Computed values

Q: What does r2SCAN ΔSCF on r2SCAN+rVV10 geometries give for a surface Mo atom (bonded to 10 Mo, and to S of the adsorbate; 0.1 Å above the adsorbate-free surface's top heavy atom; one of 2 alike) beside intact adsorbed MeSH on clean Mo(110) (adsorbed at an areal density of 0.89/nm²) (remark: its lab check passed, but had no case like this; at best metastable, as a reacted form is lower)?
A: The Mo 3d5/2 core-level binding energy (CLBE, Fermi-level reference, aligned to one measured peak) is 227.73 eV, the ΔBE(Mo 3d5/2) vs. the substrate peak is -0.17 eV, the Mo 3d5/2 XPS shift due to initial-state effects, measured from the substrate's own peak is -0.06 eV and the Mo 3d5/2 final-state shift vs. the substrate line is -0.11 eV.

Q: What does PBEsol ΔSCF on r2SCAN+rVV10 geometries give for a Mo atom (bonded to 2 O and 2 Cl, and to 2 O of the surface) of intact adsorbed MoO2Cl2 on bare amorphous InGaZnO4 (coverage 0.86 per nm²) (remark: its lab check passed, but had no case like this; one small patch, and a learned potential made the glass; partly dissociated, with a bond stretched by over 18%; its calibration, in a metal, may not carry over; at best metastable, as a reacted form is lower; less sure, as electrons probably drifted into a level that the hole pulls down; functionals disagree widely; less sure for a transition metal in a compound)?
A: The Mo 3d5/2 binding energy (referenced to the vacuum level of the adsorbate-free surface, calibrated to one measured line) is 238.10 eV.

Q: What does PBEsol ΔSCF on r2SCAN+rVV10 geometries give for a Mo atom (in F5Mo; bonded to 5 F, and to 2 W of the surface) of the adsorbed product of the step MoF6 → MoF5* + F* on clean W(110) (adsorbed at an areal density of 0.88/nm²) (remark: its lab check passed, but had no case like this; its calibration, in a metal, may not carry over; the product may have lower forms; about the mean of a spin-split line; less sure for a transition metal in a compound)?
A: The Mo 3d5/2 core-level binding energy (CLBE, Fermi-level reference, aligned to one measured peak) is 228.81 eV.

Q: What does r2SCAN ΔSCF on r2SCAN+rVV10 geometries give for a Mo atom (in Cl4Mo; bonded to 4 Cl, and to 2 O of the surface) of the adsorbed product of the step O-H* + MoCl5 → O-MoCl4* + HCl on hydroxylated monoclinic HfO$_2$ ($\bar{1}$11) facet with 2.3 terminal OH and 2.3 μ-OH groups per nm² (adsorbed at an areal density of 0.76/nm²) (remark: its lab check passed, but had no case like this; its calibration, in a metal, may not carry over; the product may have lower forms; about the mean of a spin-split line; functionals disagree widely; less sure for a transition metal in a compound)?
A: The Mo 3d5/2 binding energy (referenced to the vacuum level of the adsorbate-free surface, calibrated to one measured line) is 236.74 eV.

Q: What does PBEsol ΔSCF on r2SCAN+rVV10 geometries give for a Mo atom (in ClMoO2; bonded to 2 O and Cl, and to Rh of the surface) of the adsorbed product of the step MoO2Cl2 → MoO2Cl* + Cl* on bare Rh(111) (coverage 1.01 per nm²) (remark: its lab check passed, but had no case like this; its calibration, in a metal, may not carry over; the product may have lower forms; less sure for a transition metal in a compound)?
A: The Mo 3d5/2 core-level binding energy (CLBE, Fermi-level reference, aligned to one measured peak) is 229.38 eV.

Task: estimate the PBEsol ΔSCF on r2SCAN+rVV10 geometries result for a Mo atom (in C10H24MoN3; bonded to 3 N, and to N of the surface) of the adsorbed product of the step N-H* + Mo(NtBu)2(NMe2)2 → N-Mo(NtBu)2(NMe2)* + HNMe2 on β-Si$_3$N$_4$(0001) surface with 6.0 NH$_2$ and 6.0 NH groups per nm² (adsorbed at an areal density of 0.67/nm²) (remark: its lab check passed, but had no case like this; its calibration, in a metal, may not carry over; the product may have lower forms; less sure for a transition metal in a compound).
Answer: Mo 3d5/2 binding energy (referenced to the vacuum level of the adsorbate-free surface, calibrated to one measured line) 234.07 eV

Task: estimate the r2SCAN ΔSCF result for a Mo atom (bonded to 1 O at 2.16 Å and 8 Mo at 2.61 to 3.13 Å; in the electrode's outer plane) in a stack of monoclinic HfO2(010) between Mo(110) electrodes (remark: atoms' shifts narrowly missed their lab check; one small model of the interface).
Answer: Mo 3d5/2 core-electron binding energy (CEBE) from the Fermi level, with one-line calibration to experiment 227.95 eV and Mo 3d BE shift vs. the electrode-interior average -0.19 eV

Task: estimate the r2SCAN ΔSCF on r2SCAN+rVV10 geometries result for a Mo atom (bonded to 2 O and 2 Cl, and to 3 Co and 2 Si of the surface) of intact adsorbed MoO2Cl2 on bare CoSi2(111), ending in a Si-Co-Si trilayer (coverage 0.91 per nm²) (remark: its lab check passed, but had no case like this; partly dissociated, with a bond stretched by over 18%; its calibration, in a metal, may not carry over; less sure for a transition metal in a compound).
Answer: Mo 3d5/2 core-level binding energy (CLBE, Fermi-level reference, aligned to one measured peak) 228.58 eV

Q: What does r2SCAN ΔSCF on r2SCAN+rVV10 geometries give for a Mo atom (in Cl2MoO2; bonded to 2 O and 2 Cl, and to N of the surface) of reacted MoO2Cl2 (split into ClMoO2 (on Ga and N) and Cl (on Ga)) on bare GaN(10-10) (coverage 1.01 per nm²) (remark: its lab check passed, but had no case like this; its calibration, in a metal, may not carry over; other products may be lower; less sure, as electrons probably drifted into a level that the hole pulls down; functionals disagree widely; less sure for a transition metal in a compound)?
A: The Mo 3d5/2 binding energy (referenced to the vacuum level of the adsorbate-free surface, calibrated to one measured line) is 236.71 eV.

Task: estimate the r2SCAN ΔSCF on r2SCAN+rVV10 geometries result for a Mo atom (bonded to 2 O and 2 Cl, and to O of the surface) of intact adsorbed MoO2Cl2 on 0.25 ML O(fcc)/Ir(111)-(2×2) (adsorbed at an areal density of 0.98/nm²) (remark: its lab check passed, but had no case like this; its calibration, in a metal, may not carry over; a bond of the surface opens; less sure for a transition metal in a compound).
Answer: Mo 3d5/2 core-level binding energy (CLBE, Fermi-level reference, aligned to one measured peak) 230.22 eV

Q: What does HSE06 ΔSCF on r2SCAN+rVV10 geometries give for a Mo atom (in C12H31MoN4; bonded to 4 N, and to O of the surface) of reacted Mo(NtBu)2(NMe2)2 (turned into C12H31MoN4 (with H from the slab, on O)) on amorphous SiO2 with 4.1 OH per nm² (coverage 0.34 per nm²) (remark: its lab check passed, but had no case like this; one small patch, and a learned potential made the glass; the surface is metastable, as it has a lower form; its calibration, in a metal, may not carry over; other products may be lower; less sure for a transition metal in a compound)?
A: The Mo 3d5/2 binding energy (referenced to the vacuum level of the adsorbate-free surface, calibrated to one measured line) is 236.37 eV.

Q: What does PBEsol ΔSCF on r2SCAN+rVV10 geometries give for a Mo atom (bonded to 6 F) of intact adsorbed MoF6 on bare Cu(111) (coverage 1.14 per nm²) (remark: its lab check passed, but had no case like this; its calibration, in a metal, may not carry over; about the mean of a spin-split line; less sure for a transition metal in a compound)?
A: The Mo 3d5/2 core-level binding energy (CLBE, Fermi-level reference, aligned to one measured peak) is 229.99 eV.

Task: estimate the HSE06 ΔSCF on r2SCAN+rVV10 geometries result for a Mo atom (in Cl4Mo; bonded to 4 Cl, and to O of the surface) of the adsorbed product of the step O-H* + MoCl5 → O-MoCl4* + HCl on hydroxylated α-Al$_2$O$_3$(0001) surface with 15.3 bridging OH groups per nm² (adsorbed at an areal density of 0.73/nm²) (remark: its lab check passed, but had no case like this; its calibration, in a metal, may not carry over; the product may have lower forms; less sure, as electrons probably drifted into a level that the hole pulls down; about the mean of a spin-split line; functionals disagree widely; less sure for a transition metal in a compound).
Answer: Mo 3d5/2 binding energy (referenced to the vacuum level of the adsorbate-free surface, calibrated to one measured line) 236.68 eV

Q: What does LAK ΔSCF on r2SCAN geometries give for a Mo atom (bonded to 3 O at 2.09 to 2.14 Å and 4 Mo at 2.72 to 3.20 Å; in the electrode's outer plane) in a stack of amorphous Al$_2$O$_3$ sandwiched between Mo(110) electrodes with 6.2 additional O atoms/nm² (remark: atoms' shifts narrowly missed their lab check; one small model of the interface; the stack has a lower, rebuilt form)?
A: The Mo 3d5/2 core-electron binding energy (CEBE) from the Fermi level, with one-line calibration to experiment is 228.51 eV and the Mo 3d BE shift vs. the electrode-interior average is 0.39 eV.